DFT results

According to GGA-PBEsol, TiSn3S7Se [R3m] (+1% uniaxial strain along [0001]) has a CBM effective mass of 0.62 m_0. According to PET-OMat-S (machine-learned potential), trigonal ordered Sn1.25Si0.75Pb [No. 156] has a V/N of 34 Å3/atom. At the GGA-PBEsol level, KNaAl2Ge2 [P4mm] (at 4 GPa) shows a V/N of 21 Å3/atom. According to r²SCAN, Pd2AuTl [P42/mmc] (at 6 GPa) has an a-axis lattice constant of 6.652 Å, a lattice parameter c of 6.064 Å, a mass density of 15.20 g cm⁻³, an average nearest-neighbor distance of 2.794 Å, a d_min(Au–first shell) of 2.789 Å and a longest Au bond length in the first coordination shell of 3.326 Å. According to GGA-PBEsol, tetragonal Hg4BeTe5 [No. 82] (+0.8% biaxial strain parallel to (001)) has a V/N of 32 Å3/atom. At the GGA-PBEsol level, tetragonal PbGe9 [No. 119] shows an electronic density of states near the Fermi level (within about 0.2 eV) of 0.089 states/eV per atom. According to rev-vdW-DF2, trigonal SnLa2Br2 [No. 164] has a computed energy gap of 0.2 eV. According to r2SCAN+SOC, tetragonal ZnPt6Sc [No. 123] has an electronic density of states near the Fermi level (within about 0.2 eV) of 0.716 states/eV per atom. At the HSE12s level, cubic ZnAu2Sc [No. 225] shows an electronic density of states near the Fermi level (within about 0.2 eV) of 0.405 states/eV per atom and a Fermi velocity averaged over the Fermi surface of 9.094 10⁵ m/s. At the GGA-PBEsol level, trigonal ordered Ga0.5Al0.5P [No. 156] (-1% biaxial strain parallel to (0001)) shows an a-axis lattice constant of 3.808 Å, a lattice parameter c of 6.363 Å, a mass density of 3.298 g cm⁻³, an average nearest-neighbor distance of 2.344 Å, a d_min(Ga–first shell) of 2.344 Å and a longest Ga bond length in the first coordination shell of 2.359 Å. According to MACE-MPA-0 (machine-learned potential), orthorhombic ordered MgMo0.75W0.25N2 [No. 44] (-1% biaxial strain parallel to (001)) has a V/N of 10 Å3/atom. According to OFR2, monoclinic Pt3CrSe8 [No. 12] has a net magnetic moment μ of 0.2 μB/atom.